{"formula": "Zr5Co2Ga", "sg": "I4/mcm", "case": "Pb substituting for Ga, 1 in 4", "xc": "HSEsol", "density of states within about 0.4 eV of the Fermi level [states/eV per atom]": 0.749}
{"formula": "MnCrNb2", "sg": "P4/mmm", "case": "neutral point defect V_Nb, 32-atom host supercell", "xc": "r2SCAN+rVV10", "density of states within about 0.4 eV of the Fermi level [states/eV per atom]": 0.959}
{"formula": "Rh9HfSc2", "sg": "P4/mmm", "case": "point defect Zr_Sc, on 1 of 8 sublattice sites", "xc": "HISS", "density of states within about 0.4 eV of the Fermi level [states/eV per atom]": 0.552}
{"formula": "Sc4CN", "sg": "C2/m", "xc": "LDA", "density of states within about 0.4 eV of the Fermi level [states/eV per atom]": 0.743}
{"formula": "InZn2AgSr", "sg": "C2", "xc": "PBEsol", "density of states within about 0.4 eV of the Fermi level [states/eV per atom]": 0.499}
{"formula": "Sn5Ni5Zr4Sc", "sg": "R3m", "case": "neutral point defect Zr_Sn (site 3 of 5), 45-atom host supercell", "xc": "HSEsol", "remark": "doubtful: the average over energy may be far from the value at the Fermi level itself, and can even change the other way", "density of states within about 0.4 eV of the Fermi level [states/eV per atom]": 0.277}
{"formula": "Au2Mg5Ba", "sg": "Immm", "xc": "r2SCAN", "density of states within about 0.4 eV of the Fermi level [states/eV per atom]": 0.531}
{"formula": "Ba3SrPt", "sg": "R-3m", "case": "Ca substituting for Sr, 1 in 7", "xc": "HSE06", "density of states within about 0.4 eV of the Fermi level [states/eV per atom]": 0.637}
{"formula": "Al5InP3As3", "sg": "P3m1", "case": "neutral point defect In_Al (site 3 of 5), 36-atom host supercell", "xc": "r2SCAN", "density of states within about 0.4 eV of the Fermi level [states/eV per atom]": 0.214}
{"formula": "Sr8Sb5Te", "sg": "I-4", "case": "point defect Ba_Sr (site 1 of 2), on 1 of 16 sublattice sites", "xc": "r2SCAN", "density of states within about 0.4 eV of the Fermi level [states/eV per atom]": 0.569}
{"formula": "Sn2ReMoS8", "sg": "P1", "case": "point defect Sb_Sn (site 1 of 2), on 1 of 6 sublattice sites", "xc": "HISS", "density of states within about 0.4 eV of the Fermi level [states/eV per atom]": 0.177}
{"formula": "HfZrTi3N5", "sg": "R3m", "xc": "PBEsol", "density of states within about 0.4 eV of the Fermi level [states/eV per atom]": 0.377}
{"formula": "Ni2Nb", "sg": "Fd-3m", "case": "point defect Al_Ni, on 1 of 16 sublattice sites", "xc": "r2SCAN+rVV10", "density of states within about 0.4 eV of the Fermi level [states/eV per atom]": 1.290}
{"formula": "MoTiW2Te8", "sg": "Pmm2", "xc": "HSEsol", "density of states within about 0.4 eV of the Fermi level [states/eV per atom]": 0.296}
{"formula": "MoTi4C4N", "sg": "R-3m", "xc": "BLYP", "density of states within about 0.4 eV of the Fermi level [states/eV per atom]": 0.353}
{"formula": "V2MgO4", "sg": "I41/amd", "case": "point defect Cd_V, on 1 of 8 sublattice sites", "xc": "PBEsol", "density of states within about 0.4 eV of the Fermi level [states/eV per atom]": 0.580, "spin polarisation near the Fermi level [%]": 0.14, "net spin moment of the cell [μB]": 1.256, "largest spin moment on one atom [μB]": 1.314}
{"formula": "Pb2Y12As7Sb7", "sg": "R-3", "case": "long dopant–dopant distance", "xc": "OFR2", "density of states within about 0.4 eV of the Fermi level [states/eV per atom]": 0.316}
{"formula": "Sn4AuPd6Cu", "sg": "P-3m1", "case": "point defect Ag_Au, on 1 of 4 sublattice sites", "xc": "BEEF-vdW", "density of states within about 0.4 eV of the Fermi level [states/eV per atom]": 0.359}
{"formula": "D019 Co3Mo", "xc": "r2SCAN", "density of states within about 0.4 eV of the Fermi level [states/eV per atom]": 0.711, "spin polarisation near the Fermi level [%]": 1.07, "largest spin moment on one atom [μB]": 0.825}
{"formula": "Ga4Pt2RhBa", "sg": "R-3m", "xc": "r2SCAN+SOC", "density of states within about 0.4 eV of the Fermi level [states/eV per atom]": 0.391}
{"formula": "half-Heusler BiPdYb", "case": "neutral point defect Yb_Bi, 24-atom host supercell", "xc": "r2SCAN+SOC", "density of states within about 0.4 eV of the Fermi level [states/eV per atom]": 4.155}
{"formula": "PdIrRu", "sg": "P3m1", "case": "neutral point defect V_Ir (site 1 of 2), 54-atom host supercell", "xc": "r2SCAN", "density of states within about 0.4 eV of the Fermi level [states/eV per atom]": 1.050}
{"formula": "NbAu2", "sg": "P6/mmm", "case": "Pt substituting for Au, 3.12% Pt", "xc": "HSE06", "remark": "doubtful: the cells may differ in a second way, such as a distortion that only some of them made, so their differences needn't come from the stated change", "density of states within about 0.4 eV of the Fermi level [states/eV per atom]": 0.222}
{"formula": "Ni4TiZrTe6", "sg": "Pm", "xc": "r2SCAN+D3(BJ)", "density of states within about 0.4 eV of the Fermi level [states/eV per atom]": 0.761, "energy of mixing from TiNi2Te3 and ZrNi2Te3 in the P21/m structure [meV/atom]": 3.177}